Calculations on a Sb$_{\mathrm{Si}}$ center (site 3 of 5) in monoclinic C1 Si5 (P2/m) (1/20 substitution) with MACE-MPA-0 (machine-learned potential) yield a substitution energy of 0.5 eV. With DFT (PBEsol), we obtain for an As$_{\mathrm{N}}$ center (next to 1 Hf, 4 Nb and 1 Ti) in tetragonal Hf1 N4 Nb1 Ti2 (P4mm) (1/16 substitution) a substitution energy of 4.8 eV. Calculations on a Sb$_{\mathrm{Si}}$ center in trigonal Co3 Si2 (P-3m1) (1/12 substitution) with WC (remark: doubtful: it includes the strain energy of another functional's geometry) yield a substitution energy of 2.8 eV. With MACE-MPA-0 (machine-learned potential), we obtain for Hg substituting for In in Pd2ZnIn (P4/mmm) (1 in 8) a substitution energy of 0.6 eV. Calculations on a S$_{\mathrm{Sb}}$ center (site 3 of 3) in trigonal Al5 As3 In1 Sb3 (P3m1) (1/9 substitution) with rMS-RPBEl yield a substitution energy of -0.2 eV. Calculations on Sb substituting for Se in Cu3NbSeTe3 (R3m) (1 in 4) with DFT (PBEsol) yield a substitution energy of 1.8 eV. With DFT-LDA, we obtain for a Ti$_{\mathrm{Zr}}$ center in orthorhombic Al3 Au2 Hf2 Ir1 Zr1 (Amm2) (1/4 substitution) (remark: doubtful: it includes the strain energy of another functional's geometry) a substitution energy of 0.6 eV. With SOGGA, we obtain for a Ru$_{\mathrm{Mg}}$ center in chalcopyrite MgSiP$_{2}$ (1/10 substitution) a substitution energy of 2.3 eV. With PET-OMat-S (machine-learned potential), we obtain for a Se$_{\mathrm{Pb}}$ center (site 1 of 2) in orthorhombic O4 Pb3 (Pbam) (1/12 substitution) a substitution energy of 1.0 eV. With PET-OMat-S (machine-learned potential), we obtain for a Pt$_{\mathrm{Ga}}$ center in Heusler Co$_{2}$MnGa (Fm-3m) (1/8 substitution) a substitution energy of 1.3 eV. With DFT (r2SCAN), we obtain for a Ge$_{\mathrm{Si}}$ center in monoclinic S5 Sc6 Si1 (C2/m) (1/4 substitution) a substitution energy of -0.3 eV. With vdW-DF3-opt1, we obtain for Ga substituting for Zn (next to 3 Pd) in Ba4PdCuZn2 (P-6m2) (1 in 8) (remark: doubtful: it includes the strain energy of another functional's geometry) a substitution energy of -0.3 eV.